{"compound": "NbAlMgSrO6", "space_group": "F-43m", "method": "mBJ", "remark": "doubtful", "CBM effective mass [m_e]": 1.23}
{"compound": "CdInF3", "space_group": "Pm-3m", "method": "vdW-DF-cx", "CBM effective mass [m_e]": 0.56}